Calculated properties

Calculations on Hf1 Sc9 Zr2 in P4/mmm, tetragonal with DFT-r2SCAN yield a ΔEf of 0.09 eV/atom. With r2SCAN+rVV10, we obtain for Br3 Ce1 Cl1 in C2/m, monoclinic a ΔEf of -1.87 eV/atom. Calculations on Fe3 Ga1 Sc2 in R-3m, rhombohedral with DFT-r2SCAN yield a ΔEf of -0.29 eV/atom. Calculations on B1 Sn1 Y3 in Pm-3m, cubic with DFT-r2SCAN yield a ΔEf of -0.60 eV/atom. Calculations on Bi2 Cs2 Na1 Sc1 in Ibam, orthorhombic with r2SCAN+rVV10 yield a ΔEf of -0.73 eV/atom. With DFT-r2SCAN, we obtain for B1 F10 P1 Sr1 in P-62m, hexagonal a ΔEf of -3.30 eV/atom. Calculations on C8H23Cl2N3V in Cc, monoclinic with r2SCAN+rVV10 yield a ΔEf of -0.32 eV/atom. Calculations on Ca2 Ce1 N2 in R-3m, rhombohedral with r2SCAN+rVV10 yield a ΔEf of -1.25 eV/atom. With r2SCAN+rVV10, we obtain for Ba1 Cd1 Cl6 Cs2 in Fm-3m, cubic a ΔEf of -2.25 eV/atom. Calculations on C6H6N6O3 in P21/m, monoclinic with r2SCAN+rVV10 yield a ΔEf of 0.09 eV/atom. With DFT-r2SCAN, we obtain for In1 La2 O6 Sc1 in P21/c, monoclinic a ΔEf of -3.32 eV/atom. Calculations on RbSbTe2 in R-3m with r2SCAN+rVV10 yield a ΔEf of -0.61 eV/atom. Calculations on Ag1 F6 In1 Na2 in R3, rhombohedral with DFT-r2SCAN yield a ΔEf of -2.56 eV/atom. Calculations on C10H10N2O3 in P-1, triclinic with r2SCAN+rVV10 yield a ΔEf of -0.34 eV/atom. With DFT-r2SCAN, we obtain for Ca2 Mn1 P3 Pd7 in I-4m2, tetragonal a ΔEf of -0.84 eV/atom. Calculations on ScZrFeRu in F-43m with DFT-r2SCAN yield a ΔEf of -0.29 eV/atom. With DFT-r2SCAN, we obtain for Co4 Mn1 S8 in C2/m, monoclinic a ΔEf of -0.53 eV/atom. Calculations on HoCd in Pm-3m with DFT-r2SCAN yield a ΔEf of -0.39 eV/atom. With r2SCAN+rVV10, we obtain for Y3InO in Ama2 a ΔEf of -1.57 eV/atom. Calculations on As1 Ba2 Rh6 Sn1 in R-3, rhombohedral with DFT-r2SCAN yield a ΔEf of -0.44 eV/atom. Calculations on Ce1 O6 Sr2 Tc1 in P21/c, monoclinic with DFT-r2SCAN yield a ΔEf of -2.92 eV/atom. With DFT-r2SCAN, we obtain for Hf2 O1 Zr1 in Pnna, orthorhombic a ΔEf of -1.47 eV/atom. Calculations on Na3TmSi2O7 in P63 with DFT-r2SCAN yield a ΔEf of -2.93 eV/atom. Calculations on C11b HfPd2 with DFT-r2SCAN yield a ΔEf of -0.82 eV/atom. Calculations on Ba1 H6 Na1 Rh1 in F-43m, cubic with DFT-r2SCAN yield a ΔEf of -0.56 eV/atom. Calculations on Ga3 P1 Te3 in Cm, monoclinic with r2SCAN+rVV10 yield a ΔEf of -0.38 eV/atom. Calculations on Ir1 Na2 O6 Rb3 in C2/m, monoclinic with DFT-r2SCAN yield a ΔEf of -1.31 eV/atom. With r2SCAN+rVV10, we obtain for As5 Ca8 Sb1 in I-4, tetragonal a ΔEf of -1.30 eV/atom. Calculations on SrNi2Sn in R-3m with DFT-r2SCAN yield a ΔEf of -0.32 eV/atom. Calculations on Ag2 Cl6 Cr1 K1 in R3, rhombohedral with r2SCAN+U+rVV10 yield a ΔEf of -1.23 eV/atom. Calculations on Am1 O6 Ra2 W1 in Fm-3m, cubic with r2SCAN+U yield a ΔEf of -2.90 eV/atom. Calculations on Bi1 Mn1 Na1 Se3 in P21/m, monoclinic with r2SCAN+rVV10 yield a ΔEf of -0.82 eV/atom.